With r2SCAN+U, we obtain for Ca7BeMn8Te8O48 (space group P1) a bulk modulus B of 112 GPa.
With r2SCAN+rVV10, we obtain for SrMgMo6S8 (space group P1) a bulk modulus B of 73 GPa.
Calculations on TaWGe (space group P-62m) with r2SCAN meta-GGA yield a bulk modulus B of 244 GPa.
Calculations on Nb2Te (space group P4/nmm) with r2SCAN+D4 yield a bulk modulus B of 66 GPa.
Calculations on CaZr3C2N2 (space group R-3m) with r2SCAN meta-GGA yield a bulk modulus B of 199 GPa.
Calculations on Ba2AgBr3 (space group P21/m) with r2SCAN+rVV10 yield a bulk modulus B of 28 GPa.
Calculations on Zn5SeS4 (space group I-4) with r2SCAN+rVV10 yield a bulk modulus B of 78 GPa.
Calculations on Hf4Si3As5 (space group P-42m) with r2SCAN meta-GGA yield a bulk modulus B of 129 GPa.
With r2SCAN meta-GGA, we obtain for Y2BiGaO7 (space group P-1) a bulk modulus B of 122 GPa.
Calculations on PdAsSe (space group P213) with r2SCAN meta-GGA yield a bulk modulus B of 104 GPa.
With r2SCAN meta-GGA, we obtain for WNiPd (space group Pmmn) a bulk modulus B of 264 GPa.
Calculations on Hf3ZrC3N (space group P63mc) with r2SCAN meta-GGA yield a bulk modulus B of 246 GPa.